{"formula": "NHNH(ads) → 2 NH(ads) on Cu(111)", "xc": "harmonic transition-state theory on r²SCAN+rVV10//rev-vdW-DF2", "remark": "the same calculation in rev-vdW-DF2 missed its lab check on barriers", "log10 of the forward rate constant in s⁻¹ (200 °C)": 6.5, "log10 of the forward rate constant in s⁻¹ (300 °C)": 7.6, "log10 of the forward rate constant in s⁻¹ (400 °C)": 8.3, "log10 of the backward rate constant in s⁻¹ (300 °C, per site at unit coverages)": -2.3, "log10 of the reaction probability per collision from the gas (300 °C)": 0.0}
{"formula": "the reaction CH3N(C)CH2* → CH3N(C)CH* + H* on Ru(0001)", "xc": "harmonic transition-state theory on rev-vdW-DF2", "remark": "this method missed its lab check on barriers", "log10 of the forward rate constant in s⁻¹ (200 °C)": 8.1, "log10 of the forward rate constant in s⁻¹ (300 °C)": 9.1, "log10 of the forward rate constant in s⁻¹ (400 °C)": 9.8, "log10 of the backward rate constant in s⁻¹ (300 °C, per site at unit coverages)": 7.4}
{"formula": "surface reaction Ta((CH3)3CN)(NH2)(ads) → Ta(NH2)(ads) + (CH3)3CN(ads) on N-terminated ε-TaN(10-11)", "xc": "harmonic transition-state theory on rev-vdW-DF2", "remark": "this method missed its lab check on barriers", "log10 of the forward rate constant in s⁻¹ (200 °C)": 1.2, "log10 of the forward rate constant in s⁻¹ (300 °C)": 3.3, "log10 of the forward rate constant in s⁻¹ (400 °C)": 4.8, "log10 of the backward rate constant in s⁻¹ (300 °C, per site at unit coverages)": 5.4}
{"formula": "reaction Ni(CO)4* → Ni(CO)3* + CO* on Al/Ni-terminated NiAl(110) precovered with 5.3 CH3 per nm²", "case": "0.94 nm² cell", "xc": "harmonic transition-state theory on rev-vdW-DF2", "remark": "this method missed its lab check on clean surfaces' barriers; the layer rearranges into a lower form than its reference; counts from the reactant's rearranged layer; the top may be too high, as its layer is in a higher form than the reactant's; may be too fast, as any rise to the separated fragments isn't counted", "log10 of the forward rate constant in s⁻¹ (200 °C)": 9.2, "log10 of the forward rate constant in s⁻¹ (300 °C)": 9.3, "log10 of the forward rate constant in s⁻¹ (400 °C)": 9.5}
{"formula": "reaction MeCpH* → (MeCp)* + H* on Ir(111)", "case": "MeCpH: 1-methylcyclopentadiene", "xc": "harmonic transition-state theory on optB88-vdW//rev-vdW-DF2", "remark": "the same calculation in rev-vdW-DF2 missed its lab check on barriers", "log10 of the forward rate constant in s⁻¹ (200 °C)": 6.8, "log10 of the forward rate constant in s⁻¹ (300 °C)": 8.0, "log10 of the forward rate constant in s⁻¹ (400 °C)": 8.8, "log10 of the backward rate constant in s⁻¹ (300 °C, per site at unit coverages)": 4.3, "log10 of the reaction probability per collision from the gas (300 °C)": 0.0}
{"formula": "the reaction SiCl2N(CH3)2* → N(CH3)2* + SiCl2* on Si-terminated NbSi2(10-12)", "xc": "harmonic transition-state theory on RPBE//rev-vdW-DF2", "log10 of the forward rate constant in s⁻¹ (200 °C)": 8.7, "log10 of the forward rate constant in s⁻¹ (300 °C)": 9.6, "log10 of the forward rate constant in s⁻¹ (400 °C)": 10.2, "log10 of the backward rate constant in s⁻¹ (300 °C, per site at unit coverages)": 9.9}
{"formula": "formation of surface-bound Al(Me-amd) and CH3CH(CH2)CH3 species from adsorbed Al(CH3CH(CH2)CH3)(Me-amd) on the Al/Co-terminated CoAl(110) facet", "case": "Me-amd: N,N'-dimethylacetamidinate", "xc": "harmonic transition-state theory on optB88-vdW//rev-vdW-DF2", "remark": "the same calculation in rev-vdW-DF2 missed its lab check on barriers", "log10 of the forward rate constant in s⁻¹ (200 °C)": 10.6, "log10 of the forward rate constant in s⁻¹ (300 °C)": 11.2, "log10 of the forward rate constant in s⁻¹ (400 °C)": 11.7, "log10 of the backward rate constant in s⁻¹ (300 °C, per site at unit coverages)": 8.9}
{"formula": "elementary step SiBr2I* + * → SiBrI* + Br* on C54-TiSi2(111) with Si termination", "xc": "harmonic transition-state theory on rev-vdW-DF2", "remark": "this method missed its lab check on barriers", "log10 of the forward rate constant in s⁻¹ (200 °C)": 10.8, "log10 of the forward rate constant in s⁻¹ (300 °C)": 11.1, "log10 of the forward rate constant in s⁻¹ (400 °C)": 11.3, "log10 of the backward rate constant in s⁻¹ (300 °C, per site at unit coverages)": 10.4}
{"formula": "reaction Al(N(CH3)2)Cl2* → AlCl2* + N(CH3)2* on Al-terminated θ-CuAl2(001)", "xc": "harmonic transition-state theory on optB88-vdW//rev-vdW-DF2", "remark": "the same calculation in rev-vdW-DF2 missed its lab check on barriers", "log10 of the forward rate constant in s⁻¹ (200 °C)": 3.4, "log10 of the forward rate constant in s⁻¹ (300 °C)": 5.2, "log10 of the forward rate constant in s⁻¹ (400 °C)": 6.5, "log10 of the backward rate constant in s⁻¹ (300 °C, per site at unit coverages)": 8.5, "log10 of the reaction probability per collision from the gas (300 °C)": 0.0}
{"formula": "the reaction CH3CH2CH2* → CH3CHCH2* + H* on Co/Si-terminated CoSi(100)", "xc": "harmonic transition-state theory on rev-vdW-DF2", "remark": "this method missed its lab check on barriers", "log10 of the forward rate constant in s⁻¹ (200 °C)": 6.8, "log10 of the forward rate constant in s⁻¹ (300 °C)": 8.0, "log10 of the forward rate constant in s⁻¹ (400 °C)": 8.8, "log10 of the backward rate constant in s⁻¹ (300 °C, per site at unit coverages)": 7.9}
{"formula": "bond scission of adsorbed PH2 that gives PH* and H* on cobalt (0001)", "xc": "harmonic transition-state theory on optB88-vdW//rev-vdW-DF2", "remark": "the same calculation in rev-vdW-DF2 missed its lab check on barriers; the saddle is mainly another motion than the bond's breaking", "log10 of the forward rate constant in s⁻¹ (200 °C)": 11.1, "log10 of the forward rate constant in s⁻¹ (300 °C)": 11.4, "log10 of the forward rate constant in s⁻¹ (400 °C)": 11.6, "log10 of the backward rate constant in s⁻¹ (300 °C, per site at unit coverages)": 7.6}
{"formula": "CH3CH(CH3)NC(CH3)NC(CH2)CH3_ad → CH3C(CH2)NC(CH3)NC(CH3)CH3_ad + H_ad on δ-Ni2Si (100) (Ni-terminated, axes b < a < c)", "xc": "harmonic transition-state theory on r²SCAN+rVV10//rev-vdW-DF2", "remark": "the same calculation in rev-vdW-DF2 missed its lab check on barriers", "log10 of the forward rate constant in s⁻¹ (200 °C)": 4.5, "log10 of the forward rate constant in s⁻¹ (300 °C)": 6.0, "log10 of the forward rate constant in s⁻¹ (400 °C)": 7.1, "log10 of the backward rate constant in s⁻¹ (300 °C, per site at unit coverages)": 7.1}
{"formula": "reaction MoCp(CO)3* → MoCp(CO)2* + CO* on Mo(110)", "xc": "harmonic transition-state theory on rev-vdW-DF2", "remark": "this method missed its lab check on barriers", "log10 of the forward rate constant in s⁻¹ (200 °C)": 8.3, "log10 of the forward rate constant in s⁻¹ (300 °C)": 9.2, "log10 of the forward rate constant in s⁻¹ (400 °C)": 9.8, "log10 of the backward rate constant in s⁻¹ (300 °C, per site at unit coverages)": 8.6}
{"formula": "reaction Ti(N(CH3)2)2Cl* + AlH(CH3)2Cl* → TiH(N(CH3)2)2Cl* + Al(CH3)2Cl* on Al-terminated γ-TiAl(110)", "xc": "harmonic transition-state theory on r²SCAN+rVV10//rev-vdW-DF2", "remark": "the same calculation in rev-vdW-DF2 missed its lab check on barriers; a bond is so stretched that an adsorbate may be little more than its pieces; the barrier may be far too high, as the path may not begin at the reactant's lowest pose; the slab's lower magnetic state isn't used", "log10 of the forward rate constant in s⁻¹ (200 °C, per site at unit coverages)": 0.7, "log10 of the forward rate constant in s⁻¹ (300 °C, per site at unit coverages)": 2.7, "log10 of the forward rate constant in s⁻¹ (400 °C, per site at unit coverages)": 4.1}
{"formula": "reaction Si(CH3)(N(C(CH3)(NCH3))(CH3))* → Me-amd* + SiCH3* on Ni(111)", "case": "Me-amd: N,N'-dimethylacetamidinate", "xc": "harmonic transition-state theory on r²SCAN+rVV10//rev-vdW-DF2", "remark": "the same calculation in rev-vdW-DF2 missed its lab check on barriers", "log10 of the forward rate constant in s⁻¹ (200 °C)": 10.0, "log10 of the forward rate constant in s⁻¹ (300 °C)": 10.5, "log10 of the forward rate constant in s⁻¹ (400 °C)": 10.8, "log10 of the backward rate constant in s⁻¹ (300 °C, per site at unit coverages)": 7.8}
{"formula": "the reaction SiClOCH(CH2N(CH3)2)(CH3)* → SiOCH(CH2N(CH3)2)(CH3)* + Cl* on Ni/Si-terminated NiSi(111)", "xc": "harmonic transition-state theory on r²SCAN+rVV10//rev-vdW-DF2", "remark": "the same calculation in rev-vdW-DF2 missed its lab check on barriers", "log10 of the forward rate constant in s⁻¹ (200 °C)": 8.3, "log10 of the forward rate constant in s⁻¹ (300 °C)": 9.1, "log10 of the forward rate constant in s⁻¹ (400 °C)": 9.6, "log10 of the backward rate constant in s⁻¹ (300 °C, per site at unit coverages)": 1.0}